Computed values

non-crystalline InGaZnO₄, O atom (bonded to 2 In, 1 Ga and 1 Zn; 3.63 Å from the defect) at an O vacancy (charge +2; the missing O was bonded to 3 In and 1 Zn; nearest metals In at 2.2 Å, In at 2.4 Å, Zn at 2.5 Å, In at 2.5 Å and Zn at 3.1 Å); HSE06 on r2SCAN geometries (remark: such values missed their lab check; a learned potential made the glass); quadrupole coupling C_Q of ¹⁷O: -3.06 MHz
amorphous 4:1:1 indium-gallium-zinc oxide, O atom (bonded to 3 In and 1 Ga at 1.87 to 2.28 Å), quenched sample no. 2, free of defects; r2SCAN with semicore states (remark: such values missed their lab check; a learned potential made the glass); quadrupole coupling C_Q of ¹⁷O: 3.45 MHz
amorphous indium-gallium oxide (2:1 In:Ga), O atom (bonded to 2 In and 1 Ga; 1.87 Å from the defect) at interstitial H (charge +1; as a hydroxyl; nearest metals In at 2.5 Å, In at 2.6 Å, Ga at 2.6 Å, In at 2.6 Å and In at 2.7 Å); LAK on r2SCAN geometries (remark: such values missed their lab check; a learned potential made the glass); quadrupole coupling C_Q of ¹⁷O: -3.61 MHz
amorphous 1:3:2 indium-gallium-zinc oxide, O atom (bonded to 1 In and 3 Zn; 3.34 Å from the defect) at an O vacancy holding two H (charge +2; as one H on metal and a hydroxyl; the missing O was bonded to 2 In, 1 Ga and 1 Zn; nearest metals Ga at 1.7 Å, In at 2.2 Å, Zn at 2.6 Å, In at 2.7 Å and Ga at 3.7 Å); r2SCAN meta-GGA (remark: such values missed their lab check; a learned potential made the glass); quadrupole coupling C_Q of ¹⁷O: -2.84 MHz; field-gradient asymmetry η: 0.44
amorphous indium-zinc oxide (1:5 In:Zn), O atom (bonded to 5 Zn; 2.62 Å from the defect) at interstitial H (charge -1; as H on metal; nearest metals Zn at 1.6 Å, In at 2.1 Å, Zn at 2.6 Å, Zn at 3.2 Å and Zn at 3.2 Å); r2SCAN meta-GGA (remark: such values missed their lab check; a learned potential made the glass; usually not the lowest form at this charge); quadrupole coupling C_Q of ¹⁷O: 2.45 MHz; field-gradient asymmetry η: 0.20
amorphous 1:2:1 indium-gallium-zinc oxide, O atom (bonded to 1 In and 2 Ga at 1.85 to 2.11 Å), quenched sample no. 2, free of defects; HSE06 on r2SCAN geometries (remark: such values missed their lab check; a learned potential made the glass); quadrupole coupling C_Q of ¹⁷O: 6.16 MHz
amorphous 2:1:1 indium-gallium-zinc oxide, O atom (bonded to 2 Ga and 2 Zn at 1.89 to 2.06 Å), quenched sample no. 3, free of defects; HSE06 on r2SCAN geometries (remark: such values missed their lab check; a learned potential made the glass; the sign means little, as η is near 1); quadrupole coupling C_Q of ¹⁷O: -2.24 MHz
amorphous indium-gallium oxide (3:1 In:Ga), O atom (bonded to 2 In and 1 Ga; 3.78 Å from the defect) at interstitial H (charge -1; as a hydroxyl; nearest metals In at 2.6 Å, In at 2.6 Å, In at 2.7 Å, Ga at 2.8 Å and Ga at 2.9 Å); r2SCAN meta-GGA (remark: such values missed their lab check; a learned potential made the glass; it may ionize in a larger cell; metals trap two of the electrons, and in HSE06 such forms are almost never as stable as charge +1); quadrupole coupling C_Q of ¹⁷O: 5.15 MHz; field-gradient asymmetry η: 0.51
amorphous gallium-zinc oxide (1:2 Ga:Zn), O atom (bonded to 4 Zn at 1.95 to 1.99 Å), quenched sample no. 2, free of defects; HSE06 on r2SCAN geometries (remark: such values missed their lab check; a learned potential made the glass); quadrupole coupling C_Q of ¹⁷O: 1.70 MHz
amorphous 4:2:3 indium-gallium-zinc oxide, O atom (bonded to 2 In and 2 Zn at 1.98 to 2.40 Å), quenched sample no. 4, free of defects; r2SCAN with semicore states (remark: such values missed their lab check; a learned potential made the glass); quadrupole coupling C_Q of ¹⁷O: -2.17 MHz
amorphous 1:1:4 indium-gallium-zinc oxide, O atom (bonded to 1 Ga and 3 Zn; 3.67 Å from the defect) at an O vacancy holding one H (charge -1; as H on metal; the missing O was bonded to 1 In and 3 Zn; nearest metals Ga at 1.5 Å, In at 1.8 Å, Zn at 2.5 Å, Zn at 2.6 Å and Zn at 3.3 Å); LAK on r2SCAN geometries (remark: such values missed their lab check; a learned potential made the glass; metals trap two of the electrons, and in HSE06 such forms are almost never as stable as charge +1); quadrupole coupling C_Q of ¹⁷O: 3.90 MHz
amorphous 1:3:6 indium-gallium-zinc oxide, O atom (bonded to 2 Ga and 2 Zn; 2.69 Å from the defect) at interstitial H (charge +1; as a hydroxyl; nearest metals Zn at 2.2 Å, Zn at 2.4 Å, Zn at 2.4 Å, Ga at 2.6 Å and Zn at 2.8 Å); LAK on r2SCAN geometries (remark: such values missed their lab check; a learned potential made the glass; includes a lasting rearrangement of the glass); quadrupole coupling C_Q of ¹⁷O: -2.60 MHz